Computed values

## BaSrCdF6 (space group Imm2)
evGW0@r2SCAN results
calculated electronic band gap: 8.4 eV